Computed values

formula  symmetry  functional  result
CoNiSi2  Pmc21  MACE-MPA-0 (machine-learned potential)  volume 11.9 Å³ per atom
Ru4PtNi  Cmmm  PBEsol  elastic-constant Debye temperature TD 491.6 K